* SiCl3I* decomposition to SiCl2I* + Cl* on the Si termination of C49-TiSi2(021) in the a < c < b cell setting: harmonic transition-state theory on RPBE//rev-vdW-DF2 (remark: the surface itself rearranges; a bond is so stretched that an adsorbate may be little more than its pieces) log₁₀(k_−1/s⁻¹), reverse step, per site with θ = 1 for each reacting adsorbate, T = 300 °C 1.8
* dissociation step *CH3OH → *CH3 + *OH on F/Mo(110) with 7.1 F atoms per nm² already on the surface, supercell area of 1.12 nm²: harmonic transition-state theory on r2SCAN+rVV10//rev-vdW-DF2 (remark: the same calculation in rev-vdW-DF2 missed its lab check on clean surfaces' barriers; the layer rearranges into a higher form than its reference, and a lower one may exist; the barrier may be too high, as the path starts above the reactants' lowest state) log₁₀(k_−1/s⁻¹), reverse step, per site with θ = 1 for each reacting adsorbate, T = 300 °C -11.4
* elementary step Al(N(CH3)2)2* + RuCl2(CO)3* → Al(N(CH3)2)2Cl* + RuCl(CO)3* over RuAl(100) with Al termination: harmonic transition-state theory on r2SCAN+rVV10//rev-vdW-DF2 (remark: the same calculation in rev-vdW-DF2 missed its lab check on barriers; close to its periodic image, so may depend on the cell's size; a lower path, on which other bonds change too, may exist) log₁₀(k_−1/s⁻¹), reverse step, per site with θ = 1 for each reacting adsorbate, T = 300 °C 0.0
* reaction Zn(Me-amd)(C2H5)* → Zn(C2H5)* + Me-amd* on Ru(0001), Me-amd: N,N'-dimethylacetamidinate: harmonic transition-state theory on optB88-vdW//rev-vdW-DF2 (remark: the same calculation in rev-vdW-DF2 missed its lab check on barriers; no saddle, as the path falls straight to the products; a reactant or product has no intact minimum) log₁₀(k_−1/s⁻¹), reverse step, per site with θ = 1 for each reacting adsorbate, T = 300 °C 8.9